DFT results

GaN (gallium(III) nitride), Rh at the Ga position (RhGa), charge +1, spin 1/2, about C1 symmetry, nucleus: Rh with 4 N at 1.95 to 2.00 Å, part of the defect and with the most spin
functional: PBEsol on HSE06 geometries
remark: transition-metal guests' couplings missed their lab check; the orbital term is left out, and may be large
isotropic hyperfine constant a_iso of rhodium-103: 20.6 MHz
anisotropic ¹⁰³Rh hyperfine constant b (A∥ = a + 2b): 20.1 MHz